Computed values

cubic Si(111)/InSe(0001) (P-6m2) was studied in r2SCAN+rVV10 with HSE06 band edges, where its valence band discontinuity ΔE<sub>v</sub> (positive if higher in Si) equals -0.62 eV and its conduction band discontinuity ΔE<sub>c</sub> (positive if higher in Si) equals -0.60 eV. I-42m Ag2ZnSnS4(001) on P213 ZrOS(100) was studied in r2SCAN+rVV10 with HSE06 band edges, where its valence band discontinuity ΔE<sub>v</sub> (positive if higher in Ag<sub>2</sub>ZnSnS<sub>4</sub>) equals 0.15 eV and its conduction band discontinuity ΔE<sub>c</sub> (positive if higher in Ag<sub>2</sub>ZnSnS<sub>4</sub>) equals -2.01 eV. Within r2SCAN+rVV10, the tetragonal PdHg(101)/wurtzite-derived Mg<sub>2</sub>PN<sub>3</sub>(100) interface (remark: this method failed a lab check: work of separation) is found to have a work of interfacial separation of 0.99 J/m². Within r2SCAN+rVV10, the rutile RuO<sub>2</sub>(110)/cubic LaPb<sub>3</sub>(100) interface is found to have a work of interfacial separation of 2.95 J/m², a shortest interatomic distance across the interface of 2.19 Å and a V<sub>CPD</sub> of 2.16 eV. the AuCu3-type TmIn<sub>3</sub>(100)/rhombohedral ScBO<sub>3</sub>(10-14) interface was studied in r2SCAN+rVV10 (remark: this method failed a lab check: work of separation), where its work of interfacial separation equals 1.23 J/m². Si<sub>0.9</sub>Y<sub>0.1</sub>O<sub>1.67</sub>N<sub>0.19</sub> on top of GaN was studied in r2SCAN with hybrid band edges (remark: a learned potential made the glass; this method failed a lab check: barrier for electrons), where its conduction band offset (CBO, Si<sub>0.9</sub>Y<sub>0.1</sub>O<sub>1.67</sub>N<sub>0.19</sub> relative to GaN) equals 3.599 eV. Ru3Co on amorphous ZrO2 was studied in r2SCAN (remark: a learned potential made the glass), where its vacuum work function of the separated metal slab equals 4.557 eV and its work of separation with slabs frozen at the interface geometry equals 2.131 J/m². the TiSi<sub>2</sub>(001) (Fddd)/tetragonal BaMoO<sub>4</sub>(001) interface was studied in r2SCAN+rVV10 (remark: this method failed a lab check: work of separation), where its work of interfacial separation equals 1.24 J/m². the interface of GaP<sub>0.625</sub>As<sub>0.375</sub> with GaP on GaP<sub>0.9375</sub>Sb<sub>0.0625</sub>(001) was studied in HSE06+SOC, where its conduction band discontinuity ΔE<sub>c</sub> (positive if higher in GaP) equals -0.108 eV, its valence band discontinuity ΔE<sub>v</sub> (positive if higher in GaP0.625As0.375) equals 0.239 eV, its theoretical bandgap of GaP0.625As0.375 equals 1.978 eV and its theoretical bandgap of GaP equals 2.110 eV. Within r2SCAN+rVV10 with HSE06 band edges, the GaN(11−20)–Au(111) interface is found to have a Schottky barrier Φ<sub>n</sub> of 1.40 eV. Experiment gives Au on GaN a Schottky barrier for electrons of 1 eV (approximate, clean GaN surface). Within r2SCAN+rVV10, the tetragonal K<sub>2</sub>HgO<sub>2</sub>(110)/β-YSF(0001) interface is found to have a work of interfacial separation of 0.74 J/m², a shortest interatomic distance across the interface of 2.12 Å and an interfacial dipole energy of -1.95 eV. the interface of Al<sub>0.875</sub>In<sub>0.125</sub>N with Ga<sub>0.75</sub>Al<sub>0.25</sub>N on GaN(0001) was studied in HSE06+SOC, where its conduction band discontinuity ΔE<sub>c</sub> (positive if higher in Ga0.75Al0.25N) equals -0.354 eV, its theoretical bandgap of Al0.875In0.125N equals 4.338 eV and its theoretical bandgap of Ga0.75Al0.25N equals 3.683 eV.